DFT results

Ca₂Rh₃PdGe₄ (space group P-4m2) was studied in DFT-r2SCAN, where its number of electrons in occupied 4d states per Rh atom equals 8.5, its DOS-weighted average of E − E_F over occupied Rh 4d states equals -2.88 eV, its number of electrons in occupied 4d states per Pd atom equals 9.3, its DOS-weighted average of E − E_F over occupied Pd 4d states equals -3.94 eV, its number of electrons in occupied 4s states per Ge atom equals 1.5 and its DOS-weighted average of E − E_F over occupied Ge 4s states equals -9.22 eV.
Within DFT-r2SCAN, NpRhIr₂B₂ (space group Cmmm) is found to have a number of electrons in occupied 6d states per Np atom of 2.4, a DOS-weighted average of E − E_F over occupied Np 6d states of -3.41 eV, a number of electrons in occupied 5f states per Np atom of 4.1, a DOS-weighted average of E − E_F over occupied Np 5f states of -1.01 eV, a number of electrons in occupied 4d states per Rh atom of 8.1 and a DOS-weighted average of E − E_F over occupied Rh 4d states of -3.41 eV.
Within DFT-r2SCAN, K₂ZnAt₄O₁₂·2H₂O (space group C2) is found to have a number of electrons in occupied 3p states per K atom of 6.0, a normalized first moment of the occupied K 3p projected density of states about the VBM of -10.89 eV, a number of electrons in occupied 3d states per Zn atom of 9.9, a normalized first moment of the occupied Zn 3d projected density of states about the VBM of -3.98 eV, a number of electrons in occupied 6p states per At atom of 2.1 and a normalized first moment of the occupied At 6p projected density of states about the VBM of -4.70 eV.
Within DFT-r2SCAN, MgCo₆As₂P₂ (space group Amm2) is found to have a number of electrons in occupied 3d states per Co atom of 8.0, a DOS-weighted average of E − E_F over occupied Co 3d states of -2.11 eV, a number of electrons in occupied 4s states per As atom of 1.6, a DOS-weighted average of E − E_F over occupied As 4s states of -12.77 eV, a number of electrons in occupied 4p states per As atom of 3.8 and a DOS-weighted average of E − E_F over occupied As 4p states of -5.33 eV.
Ba₃Au₄Ga₂ (space group C2/m) was studied in DFT-r2SCAN, where its number of electrons in occupied 5p states per Ba atom equals 6.0, its DOS-weighted average of E − E_F over occupied Ba 5p states equals -13.83 eV, its number of electrons in occupied 5d states per Au atom equals 9.7, its DOS-weighted average of E − E_F over occupied Au 5d states equals -4.60 eV, its number of electrons in occupied 4s states per Ga atom equals 1.6 and its DOS-weighted average of E − E_F over occupied Ga 4s states equals -6.13 eV.
Within DFT-r2SCAN, Sc4Pd3Au (space group R-3m) is found to have a number of electrons in occupied 3d states per Sc atom of 1.8, a DOS-weighted average of E − E_F over occupied Sc 3d states of -2.40 eV, a number of electrons in occupied 4d states per Pd atom of 9.3, a DOS-weighted average of E − E_F over occupied Pd 4d states of -3.63 eV, a number of electrons in occupied 5d states per Au atom of 9.6 and a DOS-weighted average of E − E_F over occupied Au 5d states of -5.49 eV.
Within r²SCAN+rVV10, Ba₂GaAsTe₅ (space group Cmc2₁) is found to have a number of electrons in occupied 5p states per Ba atom of 6.0, a normalized first moment of the occupied Ba 5p projected density of states about the VBM of -12.93 eV, a number of electrons in occupied 4s states per Ga atom of 1.2, a normalized first moment of the occupied Ga 4s projected density of states about the VBM of -6.62 eV, a number of electrons in occupied 4p states per Ga atom of 1.9 and a normalized first moment of the occupied Ga 4p projected density of states about the VBM of -4.50 eV.
Within DFT-r2SCAN, YCu₂ZnGa (space group Imm2) is found to have a number of electrons in occupied 4d states per Y atom of 2.2, a DOS-weighted average of E − E_F over occupied Y 4d states of -2.26 eV, a number of electrons in occupied 3d states per Cu atom of 9.7, a DOS-weighted average of E − E_F over occupied Cu 3d states of -3.16 eV, a number of electrons in occupied 3d states per Zn atom of 9.9 and a DOS-weighted average of E − E_F over occupied Zn 3d states of -7.40 eV.
BaSnO₃ (space group P2₁/c) was studied in DFT-r2SCAN, where its number of electrons in occupied 2p states per O atom equals 5.2 and its normalized first moment of the occupied O 2p projected density of states about the VBM equals -1.60 eV.
C₈H₁₀O₅ (space group P2₁) was studied in r²SCAN+rVV10, where its number of electrons in occupied 2p states per C atom equals 2.6, its normalized first moment of the occupied C 2p projected density of states about the VBM equals -4.83 eV, its number of electrons in occupied 1s states per H atom equals 0.6, its normalized first moment of the occupied H 1s projected density of states about the VBM equals -5.26 eV, its number of electrons in occupied 2p states per O atom equals 4.6 and its normalized first moment of the occupied O 2p projected density of states about the VBM equals -3.37 eV.
GdB3O6 (space group C2/c) was studied in DFT-r2SCAN, where its number of electrons in occupied 2p states per O atom equals 4.9 and its normalized first moment of the occupied O 2p projected density of states about the VBM equals -3.27 eV.
Within DFT-r2SCAN, TlAcUO₆ (space group P-31c) is found to have a number of electrons in occupied 5f states per Ac atom of 0.4, a normalized first moment of the occupied Ac 5f projected density of states about the VBM of -1.64 eV, a number of electrons in occupied 6d states per U atom of 1.7, a normalized first moment of the occupied U 6d projected density of states about the VBM of -3.04 eV, a number of electrons in occupied 5f states per U atom of 2.5 and a normalized first moment of the occupied U 5f projected density of states about the VBM of -1.63 eV.